We ran rev-vdW-DF2 on r²SCAN+rVV10 geometries on single Cd atom on Se-deficient freestanding monolayer 1T-PtSe2, with a closest pair of Se atoms removed from the top and bottom surfaces (remark: not checked against measurements; leaving the opening costs more) and found that its barrier to cross the sheet from its landing position is 0.98 eV.
We ran RPBE on r²SCAN+rVV10 geometries on one In atom on free-standing monolayer 1H-MoS2 with two S vacancies, one in each face and as close as they can be, at 4% biaxial tension (remark: not checked against measurements; the saddle is unconfirmed; assumes that the spin changes freely) and found that its barrier to cross the sheet from its landing position is 2.23 eV.
We ran HSE06+rVV10 on r²SCAN+rVV10 geometries on lone calcium adatom on suspended monolayer 1H-WSe2 with one W and three of its coordinating Se atoms missing, cut from the upper surface (remark: not checked against measurements; leaving the opening costs more) and found that its penetration barrier from above, relative to the landing site is 0.81 eV, its through-sheet diffusion barrier from below, starting at the landing site is 0.45 eV and its penetration barrier through the sheet from the most stable site is 0.92 eV.
When single Sn atom on freestanding 1H-WSe2 monolayer with two adjacent Se column vacancies (four Se atoms missing) is calculated with RPBE on r²SCAN+rVV10 geometries (remark: not checked against measurements; leaving the opening costs more), the barrier to cross the sheet from its landing position is 1.80 eV and the penetration barrier through the sheet from the most stable site is 1.87 eV.
When one Sr atom on free-standing monolayer 1T-PtSe2 with one Se vacancy in the upper face is calculated with RPBE on r²SCAN+rVV10 geometries (remark: not checked against measurements), the penetration barrier from above, relative to the landing site is 2.26 eV and the through-sheet diffusion barrier from below, starting at the landing site is 1.83 eV.
We ran r²SCAN+rVV10 on Cu single atom on defective free-standing 1H-WSe2 monolayer with one missing W atom (remark: not checked against measurements; assumes that the spin changes freely; leaving the opening costs more) and found that its penetration barrier from above, relative to the landing site is 0.08 eV and its through-sheet diffusion barrier from below, starting at the landing site is 0.08 eV.
When one Se atom on free-standing monolayer 1H-WS2 with a double S vacancy spanning both faces at minimum separation is calculated with RPBE-D3(0) on r²SCAN+rVV10 geometries (remark: r2SCAN+rVV10 missed the one such barrier measured; bonds of the sheet break open; assumes that the spin changes freely; partly strain, at r2SCAN+rVV10's lattice constant), the Ea for sheet penetration from the landing site is 4.47 eV.
When Mo/1H-MoTe2 monolayer with one upper-face Te monovacancy (one Mo atom, no substrate) is calculated with rev-vdW-DF2 on r²SCAN+rVV10 geometries (remark: not checked against measurements; assumes that the spin changes freely; leaving the opening costs more), the penetration barrier from above, relative to the landing site is 2.50 eV and the through-sheet diffusion barrier from below, starting at the landing site is 2.50 eV.
We ran HSE06+rVV10 on r²SCAN+rVV10 geometries on one K atom on free-standing monolayer 1H-MoSe2 with a vacancy of one Mo and three of its Se neighbours (cut from the upper face) (remark: not checked against measurements) and found that its penetration barrier from above, relative to the landing site is 2.31 eV and its through-sheet diffusion barrier from below, starting at the landing site is 2.40 eV.
When one Cd atom on free-standing monolayer 1T-SnS2 with one S vacancy in the upper face is calculated with rev-vdW-DF2 on r²SCAN+rVV10 geometries (remark: not checked against measurements; may not be converged; a trap on the path costs more to leave; from below, a trap on the path costs more to leave), the penetration barrier from above, relative to the landing site is 0.85 eV and the through-sheet diffusion barrier from below, starting at the landing site is 0.68 eV.
We ran rev-vdW-DF2 on r²SCAN+rVV10 geometries on Re/1H-MoTe2 monolayer with one upper-face Te monovacancy (one Re atom, no substrate) (remark: not checked against measurements; the top is a crossing of two electronic states; from below, a trap on the path costs more to leave; assumes that the spin changes freely; this method shows no barrier at that structure) and found that its through-sheet diffusion barrier from below, starting at the landing site is -0.29 eV.
When one S atom on free-standing graphene with a six-atom hole (one ring) whose 6 rim atoms each carry one H is calculated with RPBE-D3(0) on r²SCAN+rVV10 geometries (remark: r2SCAN+rVV10 missed the one such barrier measured; a trap on the path costs more to leave; partly strain, at r2SCAN+rVV10's lattice constant), the Ea for sheet penetration from the landing site is 1.10 eV.